Computed values

DFT-LDA run on polar orthorhombic (Pca21) HfO2 with Sr on 3.12% of the cation sites and compensating vacancies on 1.56% of the O sites, (001) film at +1% biaxial strain, one quasi-random Hf31SrO63 cell (remark: not checked against measurements) finished: calculated Eg (counting any defect levels) = 3.59 eV
transition-state theory on optB88-vdW//r2SCAN+rVV10 run on clean Ru(0001), reaction Si(nBu)(OH)3 → C4H11O3Si* + H* (by O-H scission; Si(nBu)(OH)3 = butyltrihydroxysilane), supercell area 1.01 nm², p_gas = 10 Pa (remark: r2SCAN+rVV10 missed its lab check on sticking probabilities; assumes that the H is carried off; with estimated vibrations) finished: lg(r_net / s⁻¹) per site, competing pathways excluded, T = 150 °C = 4.3, lg(r_net / s⁻¹) per site, competing pathways excluded, T = 250 °C = 4.3, lg(r_net / s⁻¹) per site, competing pathways excluded, T = 350 °C = 4.3, lg(r_net / s⁻¹) per site, competing pathways excluded, T = 450 °C = 4.2
ωB97M-V/SMD//B3LYP-D4 with no outer waters run on [Bi(C6H5N3)(OH)(H2O)6]2+ (solvent: water), distorted dodecahedral, singlet, ligand bound by 1 ring N, protonated at ring N; ligand, in any protonation state: benzotriazole finished: Wiberg bond index between Bi and the ring N of the ligand = 0.14, Wiberg bond order of the Bi–hydroxide bond = 0.66, minimum bismuth–water Wiberg bond index = 0.08, Bi–H₂O Wiberg bond order (highest value) = 0.24
ωB97M-V//ωB97X-D3(BJ) run on gaseous OsH, name: osmium monohydride finished: ground-state multiplicity = 4